According to DFT-r2SCAN, In$_{2}$AuPt$_{2}$ (space group Immm) has an interband ε2 (0.5 eV) of 47, an interband ε2 (0.75 eV) of 61, an interband ε2 (1 eV) of 36, an interband ε2 (1.25 eV) of 15, an interband ε2 (1.5 eV) of 9.6 and an interband ε2 (2 eV) of 10.

According to DFT-r2SCAN, In$_{6}$Sr$_{5}$Ba (space group Cmmm) has an interband ε2 (3 eV) of 5.1 and an interband ε2 (5 eV) of 4.3.

According to DFT-r2SCAN, Pt$_{6}$Pd$_{2}$Rh (space group C2/m) has an interband ε2 (0.5 eV) of 156, an interband ε2 (0.75 eV) of 68, an interband ε2 (1 eV) of 42, an interband ε2 (1.25 eV) of 30, an interband ε2 (1.5 eV) of 24 and an interband ε2 (2 eV) of 16.

At the DFT-r2SCAN level, BiIn$_{6}$Mg$_{2}$ (space group C2/m) shows an interband ε2 (3 eV) of 6.0 and an interband ε2 (5 eV) of 1.3.